Simulation summary

With CCSD(T)//ωB97X-D3(BJ), we obtain for the electron-induced heterolysis SbO2(OH) → SbO2⁺ + OH⁻ in the gas phase (remark: not checked against measurements; a ground state's spin is unsure) a thermochemical threshold energy at 0 K of 11.48 eV.
Calculations on the gas-phase dissociative ionization e⁻ + TeH(iPr) → TeH⁺ + iPr + 2 e⁻ with CCSD(T)//ωB97X-D3(BJ) (remark: not checked against measurements) yield a thermochemical threshold energy at 0 K of 11.06 eV.
Calculations on the gas-phase dissociative ionization e⁻ + AlF3(NHMe2) → AlF3⁺ + HNMe2 + 2 e⁻ with r2SCAN-D4//ωB97X-D3(BJ) (remark: not checked against measurements) yield a thermochemical threshold energy at 0 K of 15.72 eV.
With PBE0-D3(BJ)//ωB97X-D3(BJ), we obtain for electron-impact cracking of Se(CF3)Cl gas to Se(CF3)⁺ + Cl + 2e⁻ (remark: not checked against measurements) a thermochemical threshold energy at 0 K of 12.51 eV.
With PBE0-D3(BJ)//ωB97X-D3(BJ), we obtain for the electron-induced loss of a singly charged fluorine cation from gas-phase GeF2(OH) leaving neutral GeF(OH) and 2 free electrons (remark: not checked against measurements) a thermochemical threshold energy at 0 K of 20.37 eV.
Calculations on the gas-phase dissociative electron attachment e⁻ + HfCl2(OMe)2 → HfCl(OMe)2⁻ + Cl with PBE0-D3(BJ)//ωB97X-D3(BJ) (remark: not checked against measurements) yield a thermochemical threshold energy at 0 K of 4.74 eV.
With B2GP-PLYP-D3(BJ)//ωB97X-D3(BJ), we obtain for the gas-phase dissociative electron attachment e⁻ + MoCl4(OMe) → MoCl4⁻ + OCH3 (remark: not checked against measurements) a thermochemical threshold energy at 0 K of -0.18 eV.
Calculations on the gas-phase dissociative electron attachment e⁻ + WCp(CO) → W(CO) + Cp⁻ with PBE0-D3(BJ)//ωB97X-D3(BJ) (remark: not checked against measurements; a ground state's spin is unsure) yield a thermochemical threshold energy at 0 K of 2.80 eV.
Calculations on F atom elimination from GeF(OH)2 upon gas-phase electron capture to leave the Ge(OH)2⁻ anion with CCSD(T)//ωB97X-D3(BJ) (remark: not checked against measurements) yield a thermochemical threshold energy at 0 K of 3.05 eV.
With ωB97M-V//ωB97X-D3(BJ), we obtain for the WFCl + Cl⁻ channel of DEA to gaseous WFCl2 (remark: not checked against measurements; includes a large, rough spin-orbit shift; a ground state's spin is unsure) a thermochemical threshold energy at 0 K of 0.48 eV.
With PBE0-D3(BJ)//ωB97X-D3(BJ), we obtain for the gas-phase ion-pair formation e⁻ + SbCl2(NMe2) → SbCl(NMe2)⁺ + Cl⁻ + e⁻ (remark: not checked against measurements) a thermochemical threshold energy at 0 K of 6.78 eV.
With ωB97M-V//ωB97X-D3(BJ), we obtain for the SiF3O⁻ + SiF3⁺ ion-pair channel of gas-phase (SiF3)2O under electron impact (parent molecule: hexafluorodisiloxane) (remark: not checked against measurements) a thermochemical threshold energy at 0 K of 11.04 eV.
With B2GP-PLYP-D3(BJ)//ωB97X-D3(BJ), we obtain for the gas-phase dissociative ionization e⁻ + VO(OiPr)2 → V(OiPr)2 + O⁺ + 2 e⁻ (remark: not checked against measurements) a thermochemical threshold energy at 0 K of 19.99 eV.
With B2GP-PLYP-D3(BJ)//ωB97X-D3(BJ), we obtain for the gas-phase dissociative ionization e⁻ + InH(OMe) → InH + OCH3⁺ (rearranged) + 2 e⁻ (remark: not checked against measurements) a thermochemical threshold energy at 0 K of 9.01 eV.
With ωB97M-V//ωB97X-D3(BJ), we obtain for electron-impact cracking of GaCl3(CO) gas to GaCl2(CO)⁺ + Cl + 2e⁻ (remark: not checked against measurements) a thermochemical threshold energy at 0 K of 11.74 eV.
With PBE0-D3(BJ)//ωB97X-D3(BJ), we obtain for the electron-induced loss of a singly charged hydrogen cation from gas-phase GaH(OH2) leaving neutral Ga(OH2) and 2 free electrons (remark: not checked against measurements) a thermochemical threshold energy at 0 K of 16.38 eV.
With PBE0-D3(BJ)//ωB97X-D3(BJ), we obtain for the gas-phase dissociative ionization e⁻ + GaBr3(NHMe2) → GaBr2(NHMe2)⁺ + Br + 2 e⁻ (remark: not checked against measurements) a thermochemical threshold energy at 0 K of 10.13 eV.
With B2GP-PLYP-D3(BJ)//ωB97X-D3(BJ), we obtain for the gas-phase dissociative electron attachment e⁻ + Ru(dmpd)2 → Ru(dmpd)⁻ + dmpd (dmpd: 2,4-dimethylpentadienyl) (remark: not checked against measurements; spin-contaminated) a thermochemical threshold energy at 0 K of 4.68 eV.
Calculations on the gas-phase dissociative ionization e⁻ + Cu(dmap)2 → Cu(dmap) + dmap⁺ (rearranged) + 2 e⁻ (dmap: 1-dimethylamino-2-propoxo) with ωB97M-V//ωB97X-D3(BJ) (remark: not checked against measurements) yield a thermochemical threshold energy at 0 K of 8.47 eV.
With PBE0-D3(BJ)//ωB97X-D3(BJ), we obtain for the electron-induced loss of a singly charged iodine cation from gas-phase BiI3 leaving neutral BiI2 and 2 free electrons (remark: not checked against measurements) a thermochemical threshold energy at 0 K of 12.34 eV.
Calculations on the electron-induced loss of a singly charged chlorine cation from gas-phase SnCl3 leaving neutral SnCl2 and 2 free electrons with r2SCAN-D4//ωB97X-D3(BJ) (remark: not checked against measurements) yield a thermochemical threshold energy at 0 K of 15.04 eV.
Calculations on the gas-phase dissociative ionization e⁻ + InCl3(thf) → InCl2(thf) + Cl⁺ + 2 e⁻ (thf: tetrahydrofuran) with r2SCAN-D4//ωB97X-D3(BJ) (remark: not checked against measurements) yield a thermochemical threshold energy at 0 K of 16.95 eV.
Calculations on the gas-phase dissociative electron attachment e⁻ + SiMe2(nBu) → SiMe(nBu)⁻ + CH3 with B2GP-PLYP-D3(BJ)//ωB97X-D3(BJ) (remark: not checked against measurements) yield a thermochemical threshold energy at 0 K of 2.25 eV.
With r2SCAN-D4//ωB97X-D3(BJ), we obtain for the Ga(OH)2 + F⁻ channel of DEA to gaseous GaF(OH)2 (remark: not checked against measurements) a thermochemical threshold energy at 0 K of 1.94 eV.